| crystal | method | remark | formation energy [eV] |
|---|---|---|---|
| vacancy on a fourfold site neighboring Y in HfO2 for Δμ(O) = −4.5 eV | HSE06 hybrid DFT | Fermi level 2 eV below the conduction edge | 2.57 |